Calculated properties

| Formula | Symmetry | System | Method | Remark | Result |
|---|---|---|---|---|---|
| 3L MoS₂/WS₂/WS₂ (bottom → top, AbA BaB AbA) | - | stacking order: bottom → top, anions: uppercase, in-plane lattices: strained to match | HSE06 on r2SCAN+rVV10 geometries | not checked against measurements | valence band edge Ev at the zone centre relative to the vacuum above the top surface -5.647 eV; share of the VBM partial charge density in layer 1 from the bottom 13 %; share of the VBM partial charge density in layer 2 from the bottom 60 %; share of the VBM partial charge density in layer 3 from the bottom 27 %; CBM energy at the K point referenced to the top-surface vacuum level -4.200 eV; proportion of the conduction-band-edge state localised in layer 1 from the bottom 100 % |
| bare (111)-oriented iridium surface | - | C atom (bonded to 2 H and 2 C) of intact adsorbed EtCOOH, adsorption density 0.98 nm⁻² | RPBE ΔSCF on r2SCAN+rVV10 geometries | not checked against measurements; the hole is probably overscreened in this small cell; a charge-transfer final state, so the main line may lie higher | core-level C 1s binding-energy shift (relative to C bonded to 2 H and 2 C in gaseous EtCOOH, after adding the adsorbate-free surface's work function) -0.29 eV |
| C | No. 227 | antimony replacing carbon at the intrinsic stacking fault on the (111) plane, net charge +1, measured from its energy on the bulk site | HSE06 on r2SCAN geometries (VASP) | not checked against measurements | site energy ΔE in a hexagonal (ABA) stacking environment, 0.3 Å from the central plane of the planar defect -0.753 eV; site energy ΔE in a hexagonal (ABA) stacking environment, 1.8 Å from the central plane of the planar defect -0.375 eV |
| m-HfO₂ | - | missing O atom (VO), q = -1, S = 1/2, 4-fold coordinated O site with a mean Hf–O distance of 2.20 Å, approximate C1 symmetry | HSE06 hybrid DFT | - | total hafnium spin population 0.70 electrons; total oxygen spin population 0.30 electrons |
| H₂S/α-Al₂O₃(1-102) adsorption system, bare surface | - | coverage 0.82 per nm², reacted: split into SH (on Al) and H (on O), 1 S-H bond opened | RPBE-D3//r2SCAN+rVV10 | not checked against measurements; other products may be lower | adsorption energy with surface reaction, referenced to the gas-phase molecule (exothermic negative) -1.34 eV |
| Sc(CH₃CH(CH₂)CH₃)I2(ad) + H(ad) → ScI₂(ad) + CH₃CH(CH₃)CH₃(ad) (Al₃Sc(111) slab, Al/Sc termination) | - | - | RPBE//rev-vdW-DF2 | this method puts whole depositions too far uphill | ΔE_rxn (species adsorbed separately) -0.31 eV |
| interstitial Mg in a-SiOₓ with stoichiometry parameter x = 1.5 | - | total cell charge +1, mean over cells of the lowest-energy site | r2SCAN meta-GGA | the glass is a bond-switching model | net spin magnetization 1 μ_B |
| gas-phase ligand exchange MoH2Cp2 + AlI3 → MoHCp2I + AlHI2 | - | - | r2SCAN-D4//ωB97X-D3(BJ) | not checked against measurements | heat of reaction ΔH at 298 K 57.4 kJ mol⁻¹ |
| dissociation of HfOBr⁻ into HfBr⁻ and O in the gas phase | - | - | ωB97M-V//ωB97X-D3(BJ) | not checked against measurements | dissociation energy (T = 0 K) 8.84 eV |
| the aqueous oxidation of the Si-Si bond of Si(SiH3)2(OH)-SiH3 (a cluster model of silicon) by Cl2 | - | 3 further explicit waters, etchant at 1 mol/L, one-step oxidation | ωB97M-V/C-PCM//B3LYP-D4 | this method missed its lab check | Gibbs free energy barrier at 25 °C (largest rise from the reactants or any preceding minimum) 77.3 kJ mol⁻¹; log10 of the Eyring rate constant per bond (s⁻¹) at 25 °C and 1 M etchant -0.8 |
| SiCl4 adsorbed on AlN(0001), with NH2 on three in four of the top Al atoms and NH3 on the rest | - | coverage 1.00 per nm², intact | RPA+rSE@PBEsol//r2SCAN+rVV10 | not checked against measurements; the slab has an unscreened polarization field; at best metastable, as a reacted form is lower in r2SCAN+rVV10 | adsorption energy, defined as E(adsorbate/surface) − E(surface) − E(free adsorbate) -0.35 eV |
| bare CoSi2(111), ending in a Si-Co-Si trilayer | - | surface Si atom (bonded to 3 Co and 2 Si, and to C of the adsorbate; 1.4 Å below the adsorbate-free surface's top heavy atom) beside reacted CF (split into C (on Si) and F (on Si)), coverage 0.91 per nm² | RPBE ΔSCF on r2SCAN+rVV10 geometries | its lab check passed, but had no case like this; other products may be lower | Si 2p3/2 XPS peak position on a Fermi-referenced binding-energy scale calibrated with one measured line 99.71 eV; Si 2p3/2 binding energy shift relative to the substrate peak 0.21 eV |